DFT results

Task: estimate the r²SCAN result for BiSn3Cu4 in Pmm2.
Answer: bulk modulus B_0 86 GPa

Q: What does PBEsol+SOC give for Cu3NiPt in Imm2?
A: The DOS within ~0.2 eV of E_F is 0.743 states/eV per atom.

Q: What does optB88-vdW give for Y8O3N3 in C222 (remark: doubtful: it includes the strain energy of another functional's geometry)?
A: The formation energy from the elements is -2.35 eV/atom.

Q: What does r2SCAN+D4 give for a Vac_{As}^0 center (next to 1 Ga and 3 In) in Ga3InN2As2 in P3m1 (simulation box of 32 atoms)?
A: The computed electronic gap between occupied and empty levels is 0.000 eV.

Task: estimate the PET-OMat-S (machine-learned potential) result for a Ta_{Pu} center in rock-salt PuSe (1-in-16 replacement).
Answer: energy of substitution 3.98 eV

Q: What does GGA-PBEsol give for a Si_{Hf}^0 center in CoHfSi in Pnma (simulation box of 24 atoms)?
A: The DOS within ~0.4 eV of E_F is 0.677 states/eV per atom.

Q: What does DFT-LDA give for the (1 1 0) surface plane of ZrCs2Cl4Br2 in C2/m (t_film = 12.7 Å)?
A: The electron affinity (EA) is 2.95 eV.

Q: What does r2SCAN+rVV10 give for ordered Zr0.875Ti0.125N in P4/mmm?
A: The DOS within ~0.4 eV of E_F is 0.334 states/eV per atom.

Task: estimate the r²SCAN result for a (100) film of PdGa3 (about 8 Å thick, with Cd for the outermost Ga).
Answer: DOS within ~0.2 eV of E_F 0.395 states/eV per atom

Q: What does GGA-PBEsol give for Nb2Ta2CN3 in P-3m1?
A: The bulk modulus B_0 is 321 GPa.

Task: estimate the Hartree-Fock result for an Y_{Nb} center in ferroelectric NbLiO3 (1-in-8 replacement).
Answer: total spin magnetic moment of the cell 2 Bohr magnetons and maximum site-projected spin moment 0.878 Bohr magnetons

Q: What does r2SCAN+D3(BJ) give for a Hf_{V} center in tetragonal zircon VBiO4 in I41/amd (25% Hf substitution) (remark: doubtful)?
A: The total spin magnetic moment of the cell is 0.259 Bohr magnetons and the maximum site-projected spin moment is 0.034 Bohr magnetons.